DFT results

LDA run on cubic AgCuSb (space group F-43m, #216), -1.5% (001) biaxial strain finished: density of states within about 0.2 eV of the Fermi level = 0.340 states/eV per atom, mean Fermi velocity = 9.811 10⁵ m/s
AM05 run on NaCl-type indium arsenide finished: density of states within about 0.2 eV of the Fermi level = 0.580 states/eV per atom, mean Fermi velocity = 8.320 10⁵ m/s